Compound; Space group; Theory; Remark; Formation energy from the elements [eV/atom]
Ba2LaRuO6; P-1; vdW-DF-cx; doubtful: it includes the strain energy of another functional's geometry; -2.74
CsPuCO5; P63/mmc; mBEEF; doubtful: it includes the strain energy of another functional's geometry; -2.54